First-principles data

| compound | space group | system | theory | remark | result |
|---|---|---|---|---|---|
| aniline adsorbed on fluorinated bixbyite In2O3(111), with 10.1 F per nm² | - | coverage 0.56 per nm², intact | r2SCAN+rVV10 | not checked against measurements; one of several forms of this termination; a bond of the surface opens | adsorption energy (negative if bound) -1.76 eV |
| a-GaZnO (Ga:Zn = 5:1) | - | Zn atom (bonded to 4 O at 1.98 to 2.02 Å), defect-free, quenched sample 8 | DFT-r2SCAN | such values missed their lab check; a learned potential made the glass | quadrupole coupling C_Q of ⁶⁷Zn 16.9 MHz; field-gradient asymmetry η 0.81 |
| CH3CH2CH2C adsorbed on the Al/Ru termination of RuAl(110) | - | - | rev-vdW-DF2 | - | shortest bond from adsorbate C to surface Ru 1.93 Å; shortest bond from adsorbate C to surface Al 2.48 Å; longest C-C bond length within the adsorbate 1.54 Å |
| amorphous Ga-Zn oxide (Ga:Zn = 2:1) | - | O atom (bonded to 2 Ga and 1 Zn; 2.20 Å from the defect) at an O vacancy with one H 4.1 Å away (charge -1; as H on metal; the missing O was bonded to 2 Ga and 1 Zn; the metals nearest to the vacant site are Zn at 1.3 Å, Ga at 1.4 Å, Ga at 2.5 Å, Ga at 3.3 Å and Ga at 3.7 Å) | HSE06 on r2SCAN geometries | such values missed their lab check; a learned potential made the glass; metals trap two of the electrons; includes a lasting rearrangement of the glass | quadrupole coupling C_Q of ¹⁷O 4.81 MHz |
| third transition state in the aqueous cleavage of the Si-Ge bond of SiH3-GeH3 (a cluster model of SiGe) by OH⁻ with N(CH3)4⁺ | - | 3 further explicit waters, etchant at 1 mol/L, its parts already together, associative path; at this point: H transfer | ωB97M-V/SMD//B3LYP-D4 | - | intrinsic atomic orbital charge on the central Si 0.99 e; intrinsic atomic orbital charge on the leaving Ge -0.12 e |
| a-GaZnO (Ga:Zn = 1:5) | - | Ga atom (neighbours O at 1.84, 1.85 and 1.86 Å; H at 1.62 Å; nearest metal Zn at 3.02 Å; 1.62 Å from the defect) at an O vacancy holding two H (charge +2; as one H on metal and a hydroxyl; the missing O was bonded to 2 Ga and 1 Zn; nearest metals Ga at 1.7 Å, Zn at 2.0 Å, Ga at 2.9 Å, Zn at 3.0 Å and Ga at 3.3 Å) | HSE06 ΔSCF on r2SCAN geometries | not checked against measurements; a learned potential made the glass; without the cell's charged background, about 0.2 eV higher per unit of positive charge | core-level Ga 2p binding-energy shift (relative to its element's mean in the defect-free film) 0.46 eV |
| attack of F⁻(aq) that cleaves the Y–O linkage in Y(OH)2(H2O)–OSi(OH)3 (a molecular model of yttrium silicate) | - | 3 further explicit waters, etchant at 1 mol/L, a path on which the metal first binds the new group | ωB97M-V/SMD//B3LYP-D4 | this method missed its lab check; includes the metal's uptake of water; the metal may hold too few waters; forms with a further bridge, which can be much lower, were left out | Gibbs energy of the first transition state relative to the separated reactants (Y-F forms, 25 °C) -18.6 kJ/mol; Gibbs energy of the intermediate relative to the separated reactants (with the bond whole and a new group other than water on the metal, 25 °C) -53.4 kJ/mol; Gibbs energy of the second transition state relative to the separated reactants (Y-O breaks, 25 °C) -19.7 kJ/mol; Gibbs energy of the product complex relative to the separated reactants (25 °C) -44.0 kJ/mol |
| α-cristobalite SiO2(101) with 4.9 single silanols per nm² | - | reaction O-Ge(OEt)3* + Sb(SiMe3)3 → O-Ge(OEt)2(Sb(SiMe3)2)* + SiMe3(OEt) (ligand swap with a co-reactant; following O-H* + Ge(OEt)4 → O-Ge(OEt)3* + EtOH; the grafted Ge is bonded to one O of the surface), 1.63 nm² cell | HSE06-D3(BJ)//r2SCAN+rVV10 | not checked against measurements | adsorption energy before reaction (negative if bound) -0.91 eV; reaction energy (from the separated reactants to the separated products) -1.07 eV; reaction energy (from the separated reactants to the separated products, at the best site found) -1.37 eV; reaction energy (from the separated reactants to the adsorbed products, before desorption) -1.98 eV; desorption energy of the gaseous product 0.91 eV |
| aluminium nitride | - | complex of nitrogen-site oxygen and aluminum-site germanium, charge +1, spin 1/2, about Cs symmetry, nucleus: N with 1 Ge at 1.89 Å and 3 Al at 1.90 to 1.93 Å, 1.89 Å from the atom with the most spin, mean of 2 alike | DFT-HSE06 | this charge is never the stable one | isotropic ¹⁴N hyperfine coupling a 24.4 MHz; axial ¹⁴N hyperfine coupling b (A∥ = a + 2b) 4.40 MHz; quadrupole coupling eQVzz/h of ¹⁴N 1.90 MHz; field-gradient asymmetry η 0.08; net spin on the atom (in its Voronoi cell) 0.086 electrons; net s spin on the atom (in its PAW sphere) 0.009 electrons |
| wurtzite GaN | P63mc | Ge on Ga's site next to Mg on Ga's site, charge 0, atom: Mg with 4 N at 2.02 to 2.07 Å, part of the defect | HSE06 ΔSCF on r2SCAN geometries | such values missed their lab check, which had only other elements; the frozen core may make Mg's shifts 10 to 20% too large | core-level Mg 2p binding-energy shift (relative to Mg on Ga's site at charge -1) 0.52 eV |
| Cu | Fm-3m | cleavage through a sheet of S on Cu sites in the (100) plane, 3.92 S per nm² or 1 per 4 primitive cells of the plane, neutral cell, cut between atomic planes 1.79 Å apart, with S in the crystal before cleaving | DFT-r2SCAN | estimated from the stress that remains | expansion normal to the sheet 0.12 Å |
| amorphous phase of In-Ga-Zn-O with 2:1:3 cation stoichiometry | - | O atom (neighbours Ga at 1.89 Å (which has 5 O), Zn at 2.02 Å (4 O), Zn at 2.06 Å (4 O), In at 2.20 Å (6 O)), defect-free, quenched sample 1, 1 eV broadening, energy scale calibrated to ZnO's measured peak | LAK with a full core hole on r2SCAN geometries | such values missed their lab check; a learned potential made the glass | onset of the O K-edge absorption (where the cross-section reaches 0.25 Mb) 532.17 eV; centroid of the O K-edge absorption (over 528 to 548 eV) 538.75 eV; peak energy of the O K-edge absorption (1st of 2 peaks) 534.4 eV; peak energy of the O K-edge absorption (2nd of 2 peaks) 539.2 eV |
| copper dialuminide | I4/mcm | random substitution of aluminum by tantalum, 11.9 per 100 lattice sites, or 18% of the Al sites | DFT-PBEsol | - | typical distance from Ta to the nearest Ta 2.87 Å; typical distance from Ta to the nearest Cu 2.65 Å; typical distance from Ta to the nearest Al 2.71 Å; typical distance from Cu to the nearest Cu 2.38 Å; typical distance from Cu to the nearest Al 2.47 Å; typical distance from Al to the nearest Al 2.72 Å |
| HfO2(001) (monoclinic, hydroxylated, bridging OH at 7.6 nm⁻²) | - | O atom (in C9H21O3Ti; bonded to C and Ti, and to Hf of the surface) of the adsorbed product of the step O-H* + Ti(OiPr)4 → O-Ti(OiPr)3* + iPrOH, coverage 0.95 per nm² | r2SCAN on r2SCAN+rVV10 geometries | the product may have lower forms | Bader charge of O (ground state) -1.21 e; Bader charge of O (with the core hole, counting its charge) -0.73 e; adsorbate's gain of Bader electrons with the core hole (which overstates the charge transfer) 0.22 |
| rutile germanium(IV) oxide | P4_2/mnm | germanium-site gallium | DD-RSH-CAM | - | displacement of the Ga atom from the lattice site (charge +1) 0.22 Å |
| clean Ta(110) | - | W atom (in F4W; bonded to 4 F, and to Ta of the surface) of reacted WF6 (split into F4W (on Ta) and 2 × F (on Ta)), coverage 0.81 per nm² | RPBE ΔSCF on r2SCAN+rVV10 geometries | not checked against measurements; other products may be lower; less sure for a transition metal in a compound | core-level W 4f7/2 binding-energy shift (relative to W bonded to 6 F in gaseous WF6, after adding the adsorbate-free surface's work function) -8.19 eV |
| hafnium diboride | P6/mmm | hafnium-site zinc, rich limits set by the pure elements or spontaneous vacancies, ignoring other compounds | optB86b-vdW on r2SCAN geometries | not checked against measurements; may not be converged with the cell's size | solution energy (Hf-rich, Zn from bulk Zn) 4.59 eV; solution energy (B-rich, Zn from bulk Zn) 1.47 eV |
| Si2Cl6* → SiCl2SiCl3* + Cl* on CoSi2(111), Si-terminated, 5.4 CH2CHCH2 nm⁻² precoverage | - | 1.12 nm² cell | rev-vdW-DF2 | this method missed its lab check on clean surfaces' barriers; the surface itself rearranges; the barrier may be too high, as the path starts above the reactants' lowest state; the layer rearranges into a higher form than its reference, and a lower one may exist; the barrier may be too low, as DFT didn't follow the whole path | activation barrier from the adsorbed reactant 1.35 eV |
| antipolar orthorhombic (Pbca) ZrO2 with In on 6.25% of the cation sites and compensating vacancies on 1.56% of the O sites | - | clamped to the polar phase's (111) plane at +2% biaxial strain, in its own lowest orientation, one quasi-random Zr30In2O63 cell | DFT (LDA) | not checked against measurements | shortest edge of the pseudocubic cell 5.044 Å; middle edge of the pseudocubic cell 5.096 Å; longest edge of the pseudocubic cell 5.245 Å |
| amorphous InGaZnO4 with a surface OH density of 6.9 nm⁻² | - | C atom (bonded to 3 C) of intact adsorbed Pt(MeCp)Me3, coverage 0.86 per nm² | PBEsol ΔSCF on r2SCAN+rVV10 geometries | its lab check passed, but had no case like this; one small patch, and a learned potential made the glass; the surface is metastable, as it has a lower form; partly dissociated, with a bond stretched by over 18%; a bond of the surface opens | core-level C 1s binding energy (from the vacuum level of the adsorbate-free surface, calibrated to one measured line) 288.98 eV |
| an extra Pd atom in amorphous Cu50Ta50 | - | relaxed from the largest voids, mean over sites | DFT-r2SCAN | a learned potential made the glass | Bader charge of Pd (at rest) -0.92 e; Bader volume of Pd (at rest) 17.7 Å³; magnetic moment of Pd (at rest) 0 μB; distance from Pd to its nearest atom (at rest) 2.50 Å |
| ferroelectric Pca2_1 HfO2(111) film sandwiched between Ru(0001) electrodes under short-circuit conditions | - | 8 cation planes thick, hcp Ru strained to fit the film, abrupt single-domain model, polarization counted from cubic fluorite | TASK on r2SCAN+rVV10 geometries | the same calculation in r2SCAN+rVV10 missed its lab check; includes any change in the interface's bonding | change in the electron barrier on polarization switching (pointing away from the electrode minus toward it) -0.27 eV |
| aqueous cleavage of the Si-N bond of the silicon-rich nitride cluster model Si(SiH3)2(NH2)-NHSiH3 by HF2⁻ | - | 3 further explicit waters, etchant at 1 mol/L, an alternative to the lowest path found, associative path | r2SCAN-D4/SMD//B3LYP-D4 | this method missed its lab check; ωB97M-V's Si-N barriers are far below those from measured etch rates | Gibbs energy barrier at 25 °C (largest rise from the reactants or any minimum reached first) 54.5 kJ/mol |
| anatase (titanium(IV) oxide) | - | complex of titanium-site yttrium and oxygen-site nitrogen, charge -1, spin 1/2, about C2v symmetry, nucleus: Y with 5 O at 2.12 to 2.24 Å and 1 N at 2.34 Å, part of the defect, 2.34 Å from the atom with the most spin | DD-PBE0 on HSE06 geometries | this charge is never the stable one | net spin on the atom (in its Voronoi cell) 0.008 electrons |
| aqueous cleavage of the Si-N bond of Si(OSi(OH)3)(OH)2-NHSiH3 (a cluster model of nitride with silica on it) by HO2⁻ (keeping its O-O bond) | - | 3 further explicit waters, etchant at 1 mol/L, an alternative to the lowest path found, associative path | LC-ωPBE-D3(BJ)/SMD//B3LYP-D4 | this method missed its lab check; ωB97M-V's Si-N barriers are far below those from measured etch rates | Gibbs energy barrier at 25 °C (largest rise from the reactants or any minimum reached first) 49.4 kJ/mol |
| the reaction Mo(C6H6)2* → Mo(C6H6)* + C6H6* on Si-terminated tetragonal MoSi2(112) precovered with 6.1 Cl per nm² | - | 1.65 nm² cell | RPBE//rev-vdW-DF2 | the barrier may be too high, as the path starts above the reactants' lowest state; the surface itself rearranges; the layer rearranges into a higher form than its reference, and a lower one may exist; the search may have missed a lower arrangement of the layer; may include a further rebuilding of the surface; only an estimate, as no saddle converged | energy of the transition state relative to the gas-phase reactant 3.45 eV |
| monoclinic zirconium(IV) oxide | P2_1/c | complex of zirconium-site titanium and zirconium-site calcium, in its lowest form at each charge | DD-r2SCAN | not checked against measurements | lowest principal value of the elastic dipole (positive if it expands the crystal) (charge -2, Fermi level at the valence band top) -1.8 eV; middle principal value of the elastic dipole (positive if it expands the crystal) (charge -2, Fermi level at the valence band top) 4.6 eV; highest principal value of the elastic dipole (positive if it expands the crystal) (charge -2, Fermi level at the valence band top) 13.8 eV |
| gas-phase dissociation Cu(thd)2 → Cu(thd) + thd | - | thd: 2,2,6,6-tetramethyl-3,5-heptanedionato | B2GP-PLYP-D3(BJ)//ωB97X-D3(BJ) | not checked against measurements | bond dissociation energy at 0 K 2.84 eV |
| the reaction NiCp(NO)* → Ni(cyclo[CCHCHCHCH])(NO)* + H* on Ni-terminated δ-Ni2Si(100) (axes b < a < c) precovered with 5.7 CH3 per nm² | - | 1.05 nm² cell | r2SCAN+rVV10//rev-vdW-DF2 | the same calculation in rev-vdW-DF2 missed its lab check on clean surfaces' barriers; the layer rearranges into a higher form than its reference, and a lower one may exist | activation barrier from the adsorbed reactant 1.47 eV; energy of the transition state relative to the gas-phase reactant -0.30 eV |
| the reaction Si2Cl6* → SiCl2SiCl3* + Cl* on Si-terminated IrSi(011) (axes b < a < c) precovered with 10.2 P per nm² | - | 1.57 nm² cell | harmonic transition-state theory on rev-vdW-DF2 | this method missed its lab check on clean surfaces' barriers; the surface itself rearranges; the layer rearranges into a higher form than its reference, and a lower one may exist; an adsorbed state may be short-lived; the saddle has no imaginary mode on a rigid slab; DFT didn't follow the whole path | log10 of the backward rate constant in s⁻¹ (300 °C, per site at unit coverages) 8.9 |
| amorphous In-Ga-Zn oxide (In:Ga:Zn = 1:3:6) | - | Zn atom (bonded to 4 O; 2.87 Å from the defect) at interstitial H (charge -1; as H on metal; nearest metals Zn at 1.7 Å, Ga at 1.9 Å, Ga at 2.8 Å, In at 2.8 Å and Zn at 2.9 Å) | DFT-r2SCAN | not checked against measurements; a learned potential made the glass; usually not the lowest form at this charge; without the cell's charged background, about 0.2 eV higher per unit of positive charge; with the core hole its sign may differ | initial-state Zn 1s binding-energy shift (relative to its element's mean in the defect-free film) 0.29 eV; initial-state Zn 1s binding-energy shift (relative to the same atom without the defect) -0.02 eV |
| β-gallium sesquioxide | - | complex of gallium-site zinc and gallium-site tin, charge +1, spin 1/2, on the Ga site with 4 O at a mean 1.84 Å and the Ga site with 6 O at a mean 2.00 Å, about Cs symmetry, nucleus: Sn with 6 O at 2.01 to 2.10 Å, part of the defect, 3.73 Å from the atom with the most spin | DFT-HSE06 | the isotropic part lacks core polarization | principal ¹¹⁹Sn hyperfine value (smallest in size) 7.37 MHz; principal ¹¹⁹Sn hyperfine value (middle in size) 8.30 MHz; principal ¹¹⁹Sn hyperfine value (largest in size) 8.98 MHz |